When a (100)-oriented surface of SrNd3Os4Si12 (Imm2) is calculated with r²SCAN, the γ_surf is 1.5 J/m².

We ran r²SCAN on a (01-18)-oriented surface of Ti2Be2C3 (R-3m) and found that its γ_surf is 2.0 J/m².

We ran r²SCAN on the (10-12) surface of LaY2Ag3F12 (P-6) and found that its γ_surf is 0.6 J/m².

When a (100)-oriented surface of Rh5Zn2In5 (Pmn21) is calculated with r²SCAN+rVV10, the γ_surf is 1.4 J/m².

We ran r²SCAN on a (11-21)-oriented surface of WMo6Be6B8 (P63/m) and found that its γ_surf is 2.6 J/m².

We ran r²SCAN on a (10-13)-oriented surface of Mn3CoAs4 (P-3m1) and found that its γ_surf is 0.9 J/m².

When a (11-20)-oriented surface of MnGa15As15Te (R3m) is calculated with r²SCAN, the γ_surf is 0.7 J/m².

When a (321)-oriented surface of SrY2Te4 (I-42d) is calculated with r²SCAN+rVV10, the γ_surf is 0.6 J/m².

When a (101)-oriented surface of SrAl2ThO6 (Cmcm) is calculated with r²SCAN, the γ_surf is 1.4 J/m².

When a (10-14)-oriented surface of ScW2AlB4 (P63/mmc) is calculated with r²SCAN, the γ_surf is 2.6 J/m².

When a (0001)-oriented surface of Mg2InN (P63/mmc) is calculated with r²SCAN+rVV10, the γ_surf is 0.8 J/m².

When a (0001)-oriented surface of In2Ta3S6 (P-62m) is calculated with r²SCAN, the γ_surf is 0.0 J/m².

We ran GGA-PBEsol on the (11-1) surface of Nd5NSe4 (C2/m) and found that its γ_surf is 0.8 J/m².

When a (11-26)-oriented surface of Zr4Mn3Fe3Co2 (R-3m) is calculated with r²SCAN, the γ_surf is 2.2 J/m².

When a (711)-oriented surface of Sn5O6 (P21) is calculated with r²SCAN (remark: may be polar), the γ_surf is 0.4 J/m².

We ran r²SCAN+rVV10 on the (010) surface of α′-P4Se3 (Pnma) and found that its γ_surf is 0.1 J/m².

We ran r²SCAN on the (101) surface of NaY2OF5 (I-4m2) and found that its γ_surf is 0.8 J/m².

When the (11-20) surface of GeSi11C12 (P31m) is calculated with r²SCAN, the γ_surf is 2.6 J/m².

We ran r²SCAN+rVV10 on a (001)-oriented surface of Pt3Te (I4/mmm) and found that its γ_surf is 0.3 J/m².

When a (101)-oriented surface of Rh3In6Te (Fmm2) is calculated with r²SCAN, the γ_surf is 0.9 J/m².

We ran r²SCAN on the (0001) surface of MoBe2 (P63/mmc) and found that its γ_surf is 3.0 J/m².

When a (0001)-oriented surface of Ge4Si4B9As8N9 (P3m1) is calculated with r²SCAN, the γ_surf is 0.0 J/m².

We ran r²SCAN on the (31-4) surface of Li3Ag2AuGa6O12 (C2/m) and found that its γ_surf is 1.2 J/m².

When a (103)-oriented surface of La2ZnO4 (I4/mmm) is calculated with r²SCAN, the γ_surf is 0.8 J/m².